Simulation summary

compound & system & method & transition-state H–H bond length for the bond being broken [Å] & transition-state imaginary-mode wavenumber with immobile slab atoms, sign dropped [cm^-1] & Bader charge on the adsorbate in the transition state (net) [e] & ΔE$_{ZPE}$‡ for the forward reaction [eV] \\
\hline
surface dissociation step H$_{2}$(ad) → 2 H(ad) on molybdenum(110) with a pre-existing chlorine coverage of 5.3 atoms per nm² & slab area 1.12 × 10⁻¹⁴ cm² per cell & rev-vdW-DF2 & 1.10 & 816 & -0.35 & -0.08 \\